Computed values

We ran r2SCAN+rVV10 on the reaction [C4H11O3P]* + Ru(tmm)(CO)3 → [C4H11O3P]Ru(tmm)(CO)2* + CO (Ru(tmm)(CO)3 = tricarbonyl(trimethylenemethane)ruthenium) at a full inhibitor layer of butylphosphonic acid (bound by BuPO3H2 + OH* → PC4H10O3* + H2O; 3.4 per nm²) on OH-terminated amorphous TiO$_{2}$ (4.1 OH nm⁻²) (1.46 nm² supercell) (remark: an unconfirmed saddle; one patch of a glass that a learned potential made) and found that its q$_{Bader}$ of the reacting O atom at the transition state is -1.46 e, its q$_{Bader}$ of the reacting Ru atom at the transition state is 0.87 e and its q$_{Bader}$ of the reacting C atom at the transition state is 1.16 e.
When OH⁻-induced Si–Si cleavage of SiF$_{3}$-SiH$_{3}$ in water (cluster model for Si) (plus 3 explicit H2O, etchant conc. 1 M, proceeding associatively) is calculated with DLPNO-CCSD(T)/CBS//B3LYP-D4 plus ωB97M-V/SMD solvation (remark: this method missed its lab check; in ωB97M-V/SMD it lies below a neighboring minimum, so is no barrier from that side), the G$_{rel}$ of the 2nd TS (2 H transfers, T = 25 °C, zero at isolated reactants) is 26.5 kJ mol⁻¹.
We ran optB88-vdW//r2SCAN+rVV10 on GeH4 adsorbed on dried amorphous SiO$_{2}$ with 1.4 × 10¹⁴ free OH/cm² and strained, exposed surface Si (1.45 nm² supercell) (remark: not checked against measurements; one patch of a glass that a learned potential made; the slab has a lower form) and found that its E$_{ads}$ of the molecule (negative = bound) is -0.42 eV.
We ran ωB97M-V/SMD//B3LYP-D4 with no outer waters on the substitution equilibrium [Sn(OH)$_{6}$]²⁻ + C$_{3}$H$_{4}$O$_{4}$ ⇄ [Sn(C$_{3}$H$_{2}$O$_{4}$)(OH)$_{4}$]²⁻ + 2 H$_{2}$O in aqueous medium (ligand, in any protonation state: malonate) (remark: not checked against measurements, and ωB97M-V/SMD's mean absolute error on binding constants is 8.1 log units) and found that its log K at 25 °C is 16.8 and its standard free energy of reaction (ΔG°_r, 25 °C) is -96.0 kJ mol⁻¹.
When the reaction Hf(NEtMe)4 → C12H31HfN4* + H* (by C-H scission; Hf(NEtMe)4 = tetrakis(ethylmethylamido)hafnium) at a full inhibitor layer of aniline (bound by aniline → C6H6N* + ½ H2; 1.9 per nm²) on Ru(0001) (clean surface) (supercell area 1.57 nm², p$_{gas}$ = 10 Pa) is calculated with transition-state theory on r2SCAN+rVV10 (remark: not checked against measurements; with estimated vibrations), the log10 of the forward prefactor in s⁻¹ at 250 °C, with the adsorbed state as the initial state is 9.7 and the lg(k/s⁻¹) for the reaction starting from the adsorbed state, 250 °C is 3.8.
We ran PBEsol on interfacial H at coincident Cu(111)/Ti(0001) (one impurity atom per 0.66 nm², near-coincidence match of 4:3 surface cells, in-plane rotation 30°, misfit accommodated by straining the titanium -0.6% and -0.6%) (remark: the same calculation in r2SCAN missed its lab check; an idealized interface, with no sites tried inside the Ti; the conductor would break within itself first) and found that its ΔW$_{sep}$ per solute atom (Rice-Wang), solute on the Cu fracture surface, negative for embrittlement is 0.13 eV.
When wurtzite Ga$_{0.75}$Sc$_{0.25}$N with charge-compensating vacancies on 2.08% of cation sites and 2.08% of N sites (fully relaxed, single Ga$_{35}$Sc$_{12}$N$_{47}$ SQS) is calculated with r²SCAN (remark: not checked against measurements), the longitudinal bulk acoustic wave velocity along the c axis, open circuit is 7.21 km/s.
We ran rev-vdW-DF2//r2SCAN+rVV10 on the reaction MoCl5 → MoCl5* (between the inhibitors) at a full inhibitor layer of butanal (bound by butanal → C4H7O* + ½ H2; 5.9 per nm²), less one molecule per cell, on Mo(110) (clean surface) (1.54 nm² supercell) (remark: not checked against measurements; other bonds change too; the inhibitors move aside, over an unknown barrier) and found that its adsorbed-product state energy with respect to the isolated reactants is -1.21 eV.
We ran r2SCAN+rVV10//rev-vdW-DF2 on SiCl₂CH₃* → SiClCH₃* + Cl* on W(110) (remark: the same calculation in rev-vdW-DF2 missed its lab check; further bonds break past the saddle) and found that its activation energy from the adsorbed reactant is 0.08 eV.
When the reaction Ru(CO)5(g) + 3 [AlH(CH3)2]2(g) → RuAl6(s) + 5 CO(g) + 6 CH3(g) + 6 CH4(g) is calculated with r2SCAN+rVV10//rev-vdW-DF2 (remark: this method missed its lab check, putting depositions too far uphill), the electronic energy of reaction is 8.82 eV, the thermodynamic driving force as ΔG of reaction at 200 °C, each gas at 1 bar is 0.53 eV, the thermodynamic driving force as ΔG of reaction at 300 °C, each gas at 1 bar is -1.10 eV and the thermodynamic driving force as ΔG of reaction at 400 °C, each gas at 1 bar is -2.69 eV.
When substitutional N at the O site in amorphous Ga$_{2}$O$_{3}$ (3-fold O site, pre-defect bonds to Ga of 1.83/1.93/1.95 Å) is calculated with r²SCAN (remark: a learned potential made the glass; not checked against measurements, and a related check on crystals missed; the RPA puts such levels lower in energy; one site in one model), the charge-state transition level (+/-) under the CBM is 1.40 eV.
When SiH$_{2}$N(CH$_{3}$)$_{2}$(a) → SiHN(CH$_{3}$)$_{2}$(a) + H(a) on the Si-terminated (111) face of CoSi$_{2}$ is calculated with harmonic transition-state theory on r2SCAN+rVV10//rev-vdW-DF2 (remark: the same calculation in rev-vdW-DF2 missed its lab check on barriers), the log10 k$_{f}$(200 °C) in s⁻¹ is 7.8, the log10 k$_{f}$(300 °C) in s⁻¹ is 8.7, the log10 k$_{f}$(400 °C) in s⁻¹ is 9.4 and the log10 of the reverse rate constant in s⁻¹ at 300 °C, per site at unit coverages is 7.6.
We ran RPBE on an epitaxial V film lattice-matched in plane to bare Ti-terminated TiN(111) (remark: the same calculation in r2SCAN+rVV10 missed its lab check on wetting; the slab's magnetism may be an artefact) and found that its wetting energy per atom for monolayer 1 (relative to unstrained bulk metal, negative if wetting is favorable) is 0.39 eV, its ΔE per atom for adding monolayer 2 from unstrained bulk metal is 0.01 eV, its ΔE per atom for adding monolayer 3 from unstrained bulk metal is 0.25 eV, its Δγ = (E$_{ML}$/sub − E$_{sub}$ − N E$_{bulk}$)/A is 0.81 J m⁻² and its adsorption energy per atom of the first monolayer, free-atom reference (positive = exothermic) is 4.45 eV.
When the second transition state in the aqueous cleavage of the In-O bond of In(OH)2(H2O)-OZn(OH)(H2O)2 (a cluster model of an oxide of In, Ga, Zn or Sn, such as IGZO or ITO) by HF2⁻ (3 further explicit waters, etchant at 1 mol/L, a path on which the metal first binds the new group; at this point: In-F forms) is calculated with B3LYP-D4/C-PCM, the d(In–O) for the bond to the leaving group is 2.172 Å, the imaginary frequency (absolute value) is 79 cm⁻¹, the d(In–F) of the forming bond is 3.042 Å and the entering group–reaction centre–leaving group angle is 88 deg.
We ran r2SCAN with semicore states on an O atom (bonded to 1 In, 1 Ga and 1 Zn at 1.85 to 2.08 Å) (the higher in coupling of 2 such) in amorphous 1:3:2 indium-gallium-zinc oxide (pristine, quenched model 4) (remark: such values missed their lab check; a learned potential made the glass) and found that its ¹⁷O NMR quadrupolar coupling parameter C_Q is 5.14 MHz.
We ran optB88-vdW//PBE0-D3(BJ) on the gas-phase reaction SiBr3CH3 → SiBr2CH3 + Br (remark: not checked against measurements) and found that its 298 K enthalpy of reaction is 363.7 kJ mol⁻¹.
We ran r2SCAN+rVV10 on Pt_6/β-Si$_{3}$N$_{4}$(0001) (bare surface) (most favorable stacked or standing-up configuration) (remark: the surface is metastable, as it has a lower form) and found that its d$_{min}$(Pt-Pt) in the cluster is 2.48 Å, its shortest bond length to surface N is 2.02 Å, its cluster charge by Bader (QTAIM) partitioning is -1.14 e, its cluster-projected net spin moment, Hirshfeld scheme is 1.6 μB and its adhesion energy relative to the free cluster frozen in its supported geometry (positive = bound) is 15.55 eV.
When the gas-phase reaction HfCl4(NMe3) → HfCl4 + NMe3 is calculated with r2SCAN-D4//PBE0-D3(BJ) (remark: not checked against measurements), the enthalpy of bond dissociation at 298 K is 91.3 kJ mol⁻¹.
We ran PBEsol on HSE06 geometries on Al on Si's site next to interstitial C in diamond cubic Si in Fd-3m (charge 0, spin 1/2, about C2v symmetry, nucleus: Si with 1 C at 1.82 Å and 3 Si at 2.33 to 2.46 Å, 1.82 Å from the atom with the most spin, mean of 2 alike) (remark: the isotropic part lacks core polarization) and found that its isotropic hyperfine constant a(²⁹Si) is 16.4 MHz and its ²⁹Si dipolar hyperfine coupling T (A∥ = a$_{iso}$ + 2T) is 0.36 MHz.
When gaseous BaH2 (name: barium dihydride) is calculated with r2SCAN-D4//ωB97X-D3(BJ) (remark: not checked against measurements), the IE_v is 7.04 eV, the AIE (cation rearranges) is 5.27 eV, the EA (vertical) is 0.58 eV, the EA_ad is 0.64 eV and the negative-ion vertical detachment energy is 0.68 eV.
When the reaction 7/6 Al(CH3)3(g) + TiI4(g) → TiAl(s) + 1/6 AlI3(g) + 7/2 CH3I(g) is calculated with ωB97M(2) with measured sublimation enthalpies and rev-vdW-DF2's formation energy of the solid (remark: the same calculation in ωB97M-V missed its lab check), the ΔH$_{r}$ at 298 K is 3.24 eV.
When SiHCl$_{2}$ on the Si-terminated tetragonal MoSi$_{2}$(112) surface at an initial O coverage of 12.1 atoms/nm² (surface cell area 1.24 nm²) is calculated with r2SCAN+rVV10//rev-vdW-DF2 (remark: the same calculation in rev-vdW-DF2 missed its lab check on clean surfaces; the surface itself rearranges; an adsorbed state may be short-lived; the layer has a lower arrangement that the search missed; may include a further rebuilding of the surface), the coverage-induced change in adsorption energy from the clean surface (positive if weaker) is 0.76 eV.
When gaseous Si(CF3)F2 (name: difluoro(trifluoromethyl)silicon) is calculated with ωB97M-V//ωB97X-D3(BJ), the Si 3p component of the MO hosting the attached electron after geometry relaxation of the anion is 39 %, the Si 3s component of the MO hosting the attached electron after geometry relaxation of the anion is 32 %, the F 2p component of the MO hosting the attached electron after geometry relaxation of the anion is 16 %, the fraction of the relaxed anion's excess-electron orbital outside the occupied free-atom shells is 5 % and the root-mean-square radius of the excess electron's orbital at the optimized anion geometry is 1.7 Å.
We ran rev-vdW-DF2 on CH$_{3}$C(O)NCH$_{2}$/Cu(111) and found that its ΔZPVE on adsorption is 0.03 eV, its q$_{Bader}$(ads) is -0.73 e, its work function change upon adsorption at one adsorbate per 0.9 nm² is -0.78 eV and its maximum harmonic vibrational wavenumber of the adsorbate is 3069 cm⁻¹.